Simulation summary

Ta$_4$Fe$_4$Si$_7$ (tantalum iron silicide) (I4/mmm), (301) facet / r²SCAN / surface energy: 2.29 J/m2
InBa$_4$SbO$_8$ (Cmmm), (010) facet / r²SCAN / surface energy: 0.57 J/m2
Sm4InSe2 (Cmcm), (130) surface / r2SCAN+rVV10 / surface energy: 0.89 J/m2
intermetallic LaPd$_2$ZnAl (P4/nmm), (101) facet / r²SCAN (remark: perhaps lowered by a distortion) / surface energy: 1.21 J/m2
calcium pyroniobate (Cmcm), (010) facet / r²SCAN (remark: perhaps lowered by a distortion) / surface energy: 0.80 J/m2
HfOsGe (hafnium osmium germanide) (P-62m), (10-11) facet / r²SCAN / surface energy: 2.19 J/m2
Y$_2$TeSe$_2$ (Immm), (103) facet / r2SCAN+rVV10 / surface energy: 0.59 J/m2
SnI$_2$Br$_2$ (C2/c), (20-1) facet / r2SCAN+rVV10 / surface energy: 0.12 J/m2
intermetallic TmMn$_6$InSn$_5$ (P-6m2), (0001) facet / r²SCAN / surface energy: 0.83 J/m2
Si3Te2S (P-3m1), (10-11) surface / r2SCAN+rVV10 (remark: perhaps lowered by a distortion) / surface energy: 0.14 J/m2
intermetallic Fe$_4$Pt (I4/m), (310) facet / r²SCAN / surface energy: 2.26 J/m2
Sb$_2$TeS$_2$ (C2/m), (401) facet / r2SCAN+rVV10 / surface energy: 0.20 J/m2
MgVO$_2$ (magnesium vanadium oxide) (R-3m), (10-14) facet / r2SCAN+U / surface energy: 1.26 J/m2
wurtzite gallium nitride, (11-20) facet / r²SCAN / surface energy: 1.96 J/m2
Ta3Mn7FeAl (P3m1), (01-13) surface / r²SCAN / surface energy: 2.24 J/m2
intermetallic Ti$_4$Sn (Imma), (103) facet / r²SCAN / surface energy: 1.85 J/m2
intermetallic GdHg$_3$ (P6$_3$/mmc), (30-31) facet / GGA-PBEsol / surface energy: 0.80 J/m2
rocksalt potassium iodide, (100) facet / r²SCAN / surface energy: 0.11 J/m2 [lab value: KI (Fm-3m): surface energy 0.139 J/m² ((001) face, extrapolated to 0 K, cleavage or contact angle)]
Ho4NiRh3 (Pmmm), (001) surface, no spin / r²SCAN / surface energy: 1.32 J/m2
Mn$_5$B$_3$ (manganese boride) (I4/mcm), (001) facet / r²SCAN / surface energy: 2.38 J/m2
GaCa$_2$SbS$_5$ (Pnma), (100) facet / r2SCAN+rVV10 (remark: perhaps lowered by a distortion) / surface energy: 0.36 J/m2
Cr2Rh3 (I4/mmm), (107) surface / r²SCAN / surface energy: 2.18 J/m2
intermetallic ScNiGa$_5$ (P4/mmm), (100) facet, spin-unpolarized / r²SCAN / surface energy: 1.06 J/m2
Sc$_3$TiO$_6$ (scandium titanium oxide) (R-3), (10-10) facet / r²SCAN (remark: may be polar) / surface energy: 1.50 J/m2
D019 AlMg$_3$, (30-31) facet / r²SCAN / surface energy: 0.73 J/m2
ordered Ge$_{0.125}$Si$_{0.875}$ (P-43m), (211) facet / r²SCAN / surface energy: 1.53 J/m2
Ba$_4$In$_6$O$_{13}$ (barium indium oxide) (Iba2), (100) facet / GGA-PBEsol / surface energy: 0.82 J/m2
half-Heusler yttrium platinum antimonide, (100) facet / GGA-PBEsol (remark: may be polar) / surface energy: 1.38 J/m2
Mn$_3$N (manganese nitride) (P6$_3$22), (10-11) facet / r²SCAN / surface energy: 1.65 J/m2
Sr$_4$V$_4$O$_{11}$ (strontium vanadium oxide) (Pm), (120) facet / r²SCAN / surface energy: 1.04 J/m2
Ti$_7$MnSr$_7$BaO$_{24}$ (R3m), (11-20) facet / r²SCAN / surface energy: 1.41 J/m2
dicobalt germanide (Pnma), (013) facet / r²SCAN / surface energy: 1.40 J/m2